First-principles data

compound; symmetry; case; method; remark; result
monoclinic ZrO2; P21/c; Ge on Zr's site next to Sc on Zr's site, charge 0, spin 1/2, about C1 symmetry, nucleus: Sc with 6 O at 2.05 to 2.28 Å, part of the defect, 2.85 Å from the atom with the most spin; HSE06 hybrid DFT; "not checked against measurements; a lower, rearranged state exists"; "quadrupole coupling eQVzz/h of ⁴⁵Sc -31.4 MHz; field-gradient asymmetry η 0.45"
HfO2; Pca21; Al on Hf's site next to Sc on Hf's site, charge -1, spin 1/2, about C1 symmetry, nucleus: Sc with 7 O at 2.04 to 2.57 Å, part of the defect, 2.57 Å from the atom with the most spin; HSE06 hybrid DFT; "not checked against measurements; this charge is never the stable one; the electron may be partly the host's own"; "quadrupole coupling eQVzz/h of ⁴⁵Sc -19.8 MHz; field-gradient asymmetry η 0.81"
4H-SiC; P63mc; B on Si's site next to Sc on Si's site, 4H polytype, charge -1, spin 1/2, on the hexagonal site of Si and the quasi-cubic site of Si, about Cs symmetry, nucleus: Sc with 5 C at 2.09 to 2.81 Å, part of the defect, 2.15 Å from the atom with the most spin; HSE06 hybrid DFT; not checked against measurements; "quadrupole coupling eQVzz/h of ⁴⁵Sc 14.6 MHz; field-gradient asymmetry η 0.55"
MgO; Fm-3m; Ga on Mg's site next to Sc on Mg's site, charge +1, spin 1/2, about C2v symmetry, nucleus: Sc with 6 O at 2.09 to 2.12 Å, part of the defect, 3.07 Å from the atom with the most spin; PBEsol on HSE06 geometries; "not checked against measurements; this charge is never the stable one"; quadrupole coupling eQVzz/h of ⁴⁵Sc -7.59 MHz
ordered Hf0.5Zr0.5O2; #7; scandium–vacancy complex (Sc_{Hf}–Vac_{O}), polar orthorhombic phase, Hf and Zr in alternate (001) planes, charge +2, spin 1/2, on the O site with 2 Hf and 1 Zr at a mean 2.11 Å, about C1 symmetry, nucleus: Sc with 6 O at 2.05 to 2.24 Å, part of the defect, 2.24 Å from the atom with the most spin; PBEsol on HSE06 geometries; "not checked against measurements; the sign means little, as η is near 1"; quadrupole coupling eQVzz/h of ⁴⁵Sc -31.3 MHz